Calculated properties

orthorhombic PtSiS [Pca21, No. 29]
functional: hybrid DFT (HSE06)
CBM effective mass: 0.26 mₑ